Computed values

Within harmonic transition-state theory on optB88-vdW//rev-vdW-DF2, CoCl2* → CoCl* + Cl* on Co-precovered Co/Si-terminated CoSi(100) (20.5 Co/nm²) (1.17 nm² cell) (remark: the same calculation in rev-vdW-DF2 missed its lab check on clean surfaces' barriers) is found to have a log10 of the reverse rate constant in s⁻¹ at 300 °C, per site at unit coverages of 11.1 and a base-10 logarithm of the reactive sticking coefficient at 300 °C of 0.0.

the reaction SiH3CH2CHCH2* → CH2CHCH2* + SiH3* on Ni/Si-terminated NiSi(010) (axes b < a < c) was studied in harmonic transition-state theory on RPBE//rev-vdW-DF2 (remark: a pose with a barely broken bond is lower; a much lower path may exist), where its log10 of the reverse rate constant in s⁻¹ at 300 °C, per site at unit coverages equals 4.2.

the elementary step SiH3Cl* → SiH2Cl* + H* on RuSi(110) (CsCl structure, Ru/Si termination) precovered with 7.2 Cl nm⁻² (0.97 nm² cell) was studied in harmonic transition-state theory on optB88-vdW//rev-vdW-DF2 (remark: the same calculation in rev-vdW-DF2 missed its lab check on clean surfaces' barriers; the surface itself rearranges; the layer rearranges into a higher form than its reference, and a lower one may exist), where its log10 of the reverse rate constant in s⁻¹ at 300 °C, per site at unit coverages equals 10.0 and its log10 of the reactive uptake coefficient at 300 °C, excluding site blocking by the layer equals -0.2.

the reaction H2O2* → 2 OH* on Ir(111) precovered with 1.9 hfac per nm² (1.61 nm² cell, hfac: hexafluoroacetylacetonate) was studied in harmonic transition-state theory on rev-vdW-DF2 (remark: this method missed its lab check on clean surfaces' barriers; the layer rearranges into a higher form than its reference, and a lower one may exist; the saddle has no imaginary mode on a rigid slab; the saddle is mainly another motion than the bond's breaking), where its log10 of the reverse rate constant in s⁻¹ at 300 °C, per site at unit coverages equals -8.4.

the reaction COH* → OH* + C* on Al-terminated D023-ZrAl3(110) was studied in harmonic transition-state theory on r2SCAN+rVV10//rev-vdW-DF2 (remark: the same calculation in rev-vdW-DF2 missed its lab check on barriers), where its log10 of the reverse rate constant in s⁻¹ at 300 °C, per site at unit coverages equals -6.7.

Within harmonic transition-state theory on r2SCAN+rVV10//rev-vdW-DF2, the splitting of surface-bound SiH2Cl2 into adsorbed SiH2Cl and one chlorine adatom on the silicon-terminated (110) face of Mo3Si precovered with 5.9 iodine atoms per square nanometer (1.35 nm² cell) (remark: the same calculation in rev-vdW-DF2 missed its lab check on clean surfaces' barriers; the saddle has no imaginary mode on a rigid slab; the layer rearranges into a higher form than its reference, and a lower one may exist; DFT didn't follow the whole path) is found to have a log10 of the reverse rate constant in s⁻¹ at 300 °C, per site at unit coverages of 7.6.

the elementary step NH3(ads) + F(ads) → NH2(ads) + HF(ads) on θ-CuAl2(101) (Al/Cu termination) was studied in harmonic transition-state theory on rev-vdW-DF2 (remark: this method missed its lab check on barriers), where its log10 of the reverse rate constant in s⁻¹ at 300 °C, per site at unit coverages equals 11.0.

the elementary step Si2H6_ad → 2 SiH3_ad on Ru(10-15) with a Si precoverage of 5.9 × 10¹⁴ atoms/cm² (1.35 nm² cell) was studied in harmonic transition-state theory on rev-vdW-DF2 (remark: this method missed its lab check on clean surfaces' barriers), where its log10 of the reverse rate constant in s⁻¹ at 300 °C, per site at unit coverages equals -3.0 and its base-10 logarithm of the reactive sticking coefficient at 300 °C equals 0.0.

the reaction SiH3SiHSiH3* → SiH3SiH* + SiH3* on Si-terminated HfSi(210) (axes b < c < a) was studied in harmonic transition-state theory on r2SCAN+rVV10//rev-vdW-DF2 (remark: the same calculation in rev-vdW-DF2 missed its lab check on barriers; an adsorbate has partly split), where its log10 of the reverse rate constant in s⁻¹ at 300 °C, per site at unit coverages equals 6.8.

the reaction Rh(EtCp)(chd)* + O* → Rh(cyclo[CH2CHCHCHCHCH])(EtCp)* + OH* on Rh(100) (chd: 1,3-cyclohexadiene) was studied in harmonic transition-state theory on rev-vdW-DF2 (remark: this method missed its lab check on barriers; an adsorbate's ring lies on the surface, and has nearly left its metal), where its log10 of the reverse rate constant in s⁻¹ at 300 °C, per site at unit coverages equals -29.2.

Within harmonic transition-state theory on optB88-vdW//rev-vdW-DF2, Ru(cyclo[CCHCHCHCHCH])* → Ru* + cyclo[CCHCHCHCHCH]* on Al/Ru-terminated RuAl(110) (remark: the same calculation in rev-vdW-DF2 missed its lab check on barriers; the saddle has no imaginary mode on a rigid slab) is found to have a log10 of the reverse rate constant in s⁻¹ at 300 °C, per site at unit coverages of 9.0.

Within harmonic transition-state theory on r2SCAN+rVV10//rev-vdW-DF2, the reaction Ni(CH3CH(CH2)CH3)(tmeda)Cl* → Ni(CH3C(CH2)CH3)(tmeda)Cl* + H* on Al-terminated Ni2Al3(10-11) (tmeda: tetramethylethylenediamine) (remark: the same calculation in rev-vdW-DF2 missed its lab check on barriers; may include the slab's own magnetism; a pose with a barely broken bond is lower; further bonds break past the saddle) is found to have a log10 of the reverse rate constant in s⁻¹ at 300 °C, per site at unit coverages of 4.6.

Within harmonic transition-state theory on optB88-vdW//rev-vdW-DF2, the reaction Hf(NH3)Br3* → HfBr3* + NH3* on Hf/N-terminated HfN(100) (remark: the same calculation in rev-vdW-DF2 missed its lab check on barriers; a lower minimum than the products' lies just after the saddle) is found to have a log10 of the reverse rate constant in s⁻¹ at 300 °C, per site at unit coverages of 7.2.

the reaction Ti(CH3NCH2)(N(CH3)2)2(Cp)* → Ti(N(CH3)2)2(Cp)* + CH3NCH2* on Si/Ti-terminated C54-TiSi2(131) (axes a < b < c) was studied in harmonic transition-state theory on optB88-vdW//rev-vdW-DF2 (remark: the same calculation in rev-vdW-DF2 missed its lab check on barriers; the barrier may be too low, as DFT didn't follow the whole path; an earlier saddle may be higher), where its log10 of the reverse rate constant in s⁻¹ at 300 °C, per site at unit coverages equals -4.7.

Within harmonic transition-state theory on RPBE//rev-vdW-DF2, the reaction BBr3* → BBr2* + Br* on Mo(111) is found to have a log10 of the reverse rate constant in s⁻¹ at 300 °C, per site at unit coverages of 5.5.

SiI2OH* dissociation to SiIOH* + I* over the hexagonal MoSi2(10-11) surface with Si termination was studied in harmonic transition-state theory on RPBE//rev-vdW-DF2 (remark: the surface itself rearranges; the barrier may be too low, as DFT didn't follow the whole path), where its log10 of the reverse rate constant in s⁻¹ at 300 °C, per site at unit coverages equals 7.5.

Within harmonic transition-state theory on optB88-vdW//rev-vdW-DF2, the reaction Co(CH2CHCH2)(CO)3* → Co(CH2CHCH)(CO)3* + H* on Co(0001) (remark: the same calculation in rev-vdW-DF2 missed its lab check on barriers; it probably has a faster way to split) is found to have a log10 of the reverse rate constant in s⁻¹ at 300 °C, per site at unit coverages of 5.8 and a base-10 logarithm of the reactive sticking coefficient at 300 °C of 0.0.

Within harmonic transition-state theory on r2SCAN+rVV10//rev-vdW-DF2, the surface reaction SiH3Cl_ad → SiH3_ad + Cl_ad on Si-terminated WSi2(112) (tetragonal phase) in the presence of 16.9 coadsorbed F per nm² (1.24 nm² cell) (remark: the same calculation in rev-vdW-DF2 missed its lab check on clean surfaces' barriers; the surface itself rearranges; the layer rearranges into a higher form than its reference, and a lower one may exist; the layer has a lower arrangement that the search missed; may include a further rebuilding of the surface) is found to have a log10 of the reverse rate constant in s⁻¹ at 300 °C, per site at unit coverages of -16.8.

the reaction AlH(CH3)2* → AlH(CH3)* + CH3* on Al-terminated γ-TiAl(110) precovered with 4.4 N(CH3)2 per nm² (1.37 nm² cell) was studied in harmonic transition-state theory on rev-vdW-DF2 (remark: this method missed its lab check on clean surfaces' barriers; the layer rearranges into a higher form than its reference, and a lower one may exist; only an estimate, as no saddle converged; further bonds break past the saddle), where its log10 of the reverse rate constant in s⁻¹ at 300 °C, per site at unit coverages equals -0.1 and its log10 of the reactive uptake coefficient at 300 °C, excluding site blocking by the layer equals -5.1.

the reaction Mo(NH)I2* → Mo(HI)NI* on Mo/N-terminated β-Mo2N(001) was studied in harmonic transition-state theory on RPBE//rev-vdW-DF2 (remark: the path's real top is probably higher; only an estimate, as no saddle converged), where its 300 °C reverse rate constant, log10(k/s⁻¹) equals 11.5.

Within harmonic transition-state theory on rev-vdW-DF2, the splitting of surface-bound SiI3OCH3 into adsorbed SiI2OCH3 and one iodine adatom on the silicon-terminated (10-12) face of NbSi2 precovered with 11.7 oxygen atoms per square nanometer (1.53 nm² cell) (remark: this method missed its lab check on clean surfaces' barriers; the surface itself rearranges; the layer rearranges into a lower form than its reference; the layer rearranges into a higher form than its reference, and a lower one may exist; the layer has a lower arrangement that the search missed; may include a further rebuilding of the surface) is found to have a log10 of the reverse rate constant in s⁻¹ at 300 °C, per site at unit coverages of -4.8.

the reaction Cu(Cp)* + O* → Cu(cyclo[CCHCHCHCH])* + OH* on Cu(111) was studied in harmonic transition-state theory on RPBE//rev-vdW-DF2 (remark: an adsorbate's ring lies on the surface, and has nearly left its metal), where its log10 of the reverse rate constant in s⁻¹ at 300 °C, per site at unit coverages equals 8.2.

the reaction Al(CH3)3* → Al(CH3)2* + CH3* on Al/Ni-terminated NiAl(110) precovered with 3.7 (Cp) per nm² (1.64 nm² cell) was studied in harmonic transition-state theory on optB88-vdW//rev-vdW-DF2 (remark: the same calculation in rev-vdW-DF2 missed its lab check on clean surfaces' barriers; an adsorbed state may be short-lived; the barrier may be too high, as the path starts above the reactants' lowest state; the saddle has no imaginary mode on a rigid slab; the saddle is mainly another motion than the bond's breaking), where its log10 of the reverse rate constant in s⁻¹ at 300 °C, per site at unit coverages equals 3.6.

dissociation of adsorbed MoCl4 into MoCl3* and Cl* on Si-terminated Mo5Si3(110) was studied in harmonic transition-state theory on RPBE//rev-vdW-DF2 (remark: the path may not begin at the reactant's pose; it probably has a faster way to split), where its log10 of the reverse rate constant in s⁻¹ at 300 °C, per site at unit coverages equals 0.8 and its base-10 logarithm of the reactive sticking coefficient at 300 °C equals 0.0.

Within harmonic transition-state theory on rev-vdW-DF2, the reaction Al(N(CH3)2)* → Al* + N(CH3)2* on Al/Rh-terminated RhAl(110) precovered with 4.0 Cl per nm² (1.01 nm² cell) (remark: this method missed its lab check on clean surfaces' barriers; the layer rearranges into a higher form than its reference, and a lower one may exist; an adsorbed state may be short-lived; the barrier may be too high, as the path starts above the reactants' lowest state) is found to have a log10 of the reverse rate constant in s⁻¹ at 300 °C, per site at unit coverages of 10.3.

Ta(CH3)3(NH2)Cl2(ads) → Ta(CH3)2(NH2)Cl2(ads) + CH3(ads) on ε-TaN(10-11) (N termination) was studied in harmonic transition-state theory on r2SCAN+rVV10//rev-vdW-DF2 (remark: the same calculation in rev-vdW-DF2 missed its lab check on barriers; a bond is so stretched that an adsorbate may be little more than its pieces; no saddle was found on the path; further bonds break past the saddle), where its log10 of the reverse rate constant in s⁻¹ at 300 °C, per site at unit coverages equals -7.5.

the reaction Sc(Me-amd)Cp2* → Sc(Me-amd)(Cp)* + (Cp)* on Sc/Si-terminated ScSi(010) (axes c < a < b) (Me-amd: N,N'-dimethylacetamidinate) was studied in harmonic transition-state theory on rev-vdW-DF2 (remark: this method missed its lab check on barriers), where its log10 of the reverse rate constant in s⁻¹ at 300 °C, per site at unit coverages equals 4.3 and its base-10 logarithm of the reactive sticking coefficient at 300 °C equals 0.0.

NH3* + I* → NH2* + HI* over Al/Cu-terminated η2-CuAl(001), axes labelled so that b < c < a was studied in harmonic transition-state theory on rev-vdW-DF2 (remark: this method missed its lab check on barriers), where its log10 of the reverse rate constant in s⁻¹ at 300 °C, per site at unit coverages equals 9.0.

the reaction Pt(MeCp)(CH3)3* → Pt(cyclo[C(CH2)CHCHCHCH])(CH3)3* + H* on Pt(111) was studied in harmonic transition-state theory on r2SCAN+rVV10//rev-vdW-DF2 (remark: the same calculation in rev-vdW-DF2 missed its lab check on barriers; an adsorbate's ring lies on the surface, and has nearly left its metal), where its log10 of the reverse rate constant in s⁻¹ at 300 °C, per site at unit coverages equals -6.4.

WF6* + AlH3* → WF5* + AlH3F* on W(110) was studied in harmonic transition-state theory on RPBE//rev-vdW-DF2 (remark: the path may rise further; only an estimate, as no saddle converged), where its log10 of the reverse rate constant in s⁻¹ at 300 °C, per site at unit coverages equals -11.6.

the surface dissociation step CH3C* + * → CH2C* + H* on Si/Ti-terminated Ti5Si3(0001) was studied in harmonic transition-state theory on rev-vdW-DF2 (remark: this method missed its lab check on barriers; the program warned about an electronic state; an adsorbed atom has sunk below the surface; the barrier may be too low, as DFT didn't follow the whole path), where its log10 of the reverse rate constant in s⁻¹ at 300 °C, per site at unit coverages equals -2.2.

Within harmonic transition-state theory on rev-vdW-DF2, the reaction Si2H6* → 2 SiH3* on Si-terminated PtSi(011) (axes b < a < c) precovered with 15.8 Si per nm² (1.58 nm² cell) (remark: this method missed its lab check on clean surfaces' barriers; the surface itself rearranges; the layer rearranges into a lower form than its reference; the search may have missed a lower arrangement of the layer) is found to have a log10 of the reverse rate constant in s⁻¹ at 300 °C, per site at unit coverages of -8.8.